Computed values

DFT (PBE) run on cinnabar-type CdTe in P3121, +1.5% biaxial strain in the (10-10) plane finished: strain energy = 2.642 meV per atom, average of the two in-plane principal stresses (tension taken as positive) = 0.928 GPa
rigid-ion Morse (force field) run on trigonal MgZn2O3 in P3m1, No. 156, +1.5% (0001) biaxial strain finished: strain energy = 2.399 meV per atom, average of the two in-plane principal stresses (tension taken as positive) = 2.053 GPa
PET-MAD-S 1.6 (machine-learned potential) run on rocksalt CaO in Fm-3m, No. 225, ε_biax = +3% in the (001) plane, all other strains zero finished: strain energy = 18.59 meV per atom, average of the two in-plane principal stresses (tension taken as positive) = 6.603 GPa
PET-OMAD-S (machine-learned potential) run on rhombohedral SrCaPt3O8 in R3m, No. 160, -0.8% [11-20] uniaxial strain finished: strain energy = 0.385 meV per atom, stress along the uniaxial loading direction (positive for tension) = -1.128 GPa
rev-vdW-DF2 run on rhombohedral SnSb2S2Te2 in R3m, No. 160, -1.2% (0001) biaxial strain finished: strain energy = 2.017 meV per atom, average of the two in-plane principal stresses (tension taken as positive) = -0.948 GPa
r2SCAN+D4 run on rhombohedral LaGaO3 in R-3c, -0.75% uniaxial strain along [0001] finished: strain energy = 0.602 meV per atom, stress along the uniaxial loading direction (positive for tension) = -2.201 GPa
PET-OMat-S (machine-learned potential) run on TiSiO4 in Pmma, +0.75% biaxial strain in the (001) plane finished: strain energy = 0.642 meV per atom, average of the two in-plane principal stresses (tension taken as positive) = 0.659 GPa
non-SCC DFTB (tight binding) run on SiO2 in I4/mmm, +1.5% biaxial strain in the (001) plane, other dimensions held finished: strain energy = 6.663 meV per atom, average of the two in-plane principal stresses (tension taken as positive) = 4.163 GPa